Calculated properties

| crystal | symmetry | case | functional | remark | result |
|---|---|---|---|---|---|
| c-In$_2$O$_3$ | - | oxygen divacancy (V$_{O}$–V$_{O}$), charge state +2 | DFT-r2SCAN | the vacancy's electrons may be shared out unevenly | atoms-in-molecules (AIM) charge of one indium atom 1.4 Å from the defect's center 0.94 e; In Bader charge (mean of 4 atoms, 3.0 Å from defect centre) 1.83 e; atoms-in-molecules (AIM) charge of one oxygen atom 3.1 Å from the defect's center -1.27 e; O Bader charge (mean of 2 atoms, 3.2 Å from defect centre) -1.27 e; O Bader charge (mean of 2 atoms, 3.3 Å from defect centre) -1.27 e; In Bader charge (mean of 2 atoms, 3.7 Å from defect centre) 1.85 e |
| InGaZnO4 | P2/m | In on Ga's site, Ga and Zn ordered in rows, charge 0, atom: In with 5 O at 2.07 to 2.22 Å, part of the defect | DFT-r2SCAN | - | ground-state partial charge on indium from Bader analysis 1.89 e |
| zinc blende InP | F$\bar{4}$3m | H at an interstitial site (H$_{i}$), charge state -1 | DFT-r2SCAN | - | atoms-in-molecules (AIM) charge of one indium atom 2.1 Å from the defect's center 0.90 e; atoms-in-molecules (AIM) charge of one indium atom 2.4 Å from the defect's center 0.87 e; In Bader charge (mean of 2 atoms, 2.5 Å from defect centre) 0.87 e; P Bader charge (mean of 3 atoms, 3.0 Å from defect centre) -0.81 e; P Bader charge (mean of 3 atoms, 3.1 Å from defect centre) -0.81 e; atoms-in-molecules (AIM) charge of one phosphorus atom 4.8 Å from the defect's center -0.81 e |
| an extra In atom in amorphous W2N | - | relaxed from the largest voids, mean over sites | DFT-r2SCAN | a learned potential made the glass | Bader effective charge of In at its stable site, positive for electron loss 0.53 e; In Bader volume at the local minimum 16.8 Å^3; magnetic moment of In at its equilibrium site 0.0 Bohr magnetons; distance from In to its nearest neighbor at rest 2.40 Å |
| CuAu-I ordered InGaAs2 | P-4m2 | vacancy of As next to a vacancy of Ga, In and Ga in alternate (001) planes (the real alloy is mostly random), charge 0, atom: In with 3 As at 2.58 to 2.59 Å, 3.1 Å from the defect | DFT-r2SCAN | - | ground-state partial charge on indium from Bader analysis 0.66 e; Bader charge difference Δq of In (defective minus pristine crystal) -0.05 e |
| extra In atom in OSG (SiCOH) with a methyl group on every Si | - | charge state q = 0, lowest-energy site per supercell, averaged over supercells | DFT-r2SCAN | the glass is a bond-switching model | electrons lost by In according to Bader charge analysis 0.18 e; total spin moment of the cell 1 Bohr magnetons |
| bare NiAl(110) | - | In atom (bonded to 3 Cl, and to Ni of the surface) of intact adsorbed InCl3, coverage 1.08 per nm² | r2SCAN on r2SCAN+rVV10 geometries | - | Bader effective charge of indium in the ground state 1.12 e; QTAIM charge of In in the presence of the core hole, including the hole's charge 1.25 e; adsorbate's uptake of Bader electrons in response to core ionisation (overstates the charge transfer) 0.84 |
| SiC | P63mc | In on Si's site at the double Shockley stacking fault (6,2) on (0001), 4H polytype, Zhdanov numbers counted towards the Si face, charge -1 | r2SCAN (VASP) | - | Bader charge of In at the site nearest the fault plane 1.2 e; distance from In on the site closest to the fault plane to its nearest C neighbor 2.120 Å; off-site shift Δr(In) at the site closest to the fault 0.00 Å; QTAIM charge of In at a site remote from the fault 1.2 e; smallest indium–carbon separation well away from the fault 2.122 Å; distance of the In atom from its ideal site in the bulk-like region far from the fault 0.01 Å |